{"formula": "Pt2NiGa", "sg": "P4/mmm", "xc": "DFT (PBEsol)", "E_f [eV/atom]": -0.45}